Computed values

crystal	system	functional	remark	Hf 4f7/2 core ionization energy (relative to the vacuum level of the surface with no adsorbate, calibrated using one experimental peak) [eV]
OH-terminated amorphous HfO2 (6.7 OH nm⁻²)	surface Hf atom (bonded to 6 O, and to S of the adsorbate; 3.3 Å below the adsorbate-free surface's top heavy atom) beside intact adsorbed MeSH, coverage 0.84 per nm²	PBEsol ΔSCF on r²SCAN+rVV10 geometries	its lab check passed, but had no case like this; one small patch, and a learned potential made the glass; its calibration, in a metal, may not carry over; less sure for a transition metal in a compound	20.37